Computed values

compound  case  method  remark  harmonic frequency ω [cm^-1]
SiO$_{2}$(101) (α-cristobalite, 4.9 single silanols/nm²)  band of the bend of OH bonded to Mg and Si (mixed with the Si-O stretch of OH bonded to Mg and Si; the lower in wavenumber of 2 such; one mode per cell) at the reacting site after the step Mg-O-H* + HfCl4 → Mg-O-HfCl3* + HCl (earlier: MgCp2 binds at O-H and loses Cp as CpH, then H2O replaces the grafted group's Cp with OH, releasing CpH), cell covering 1.6 square nanometres  GGA-PBEsol  such values missed their lab check in r2SCAN+rVV10; the product may have lower forms  937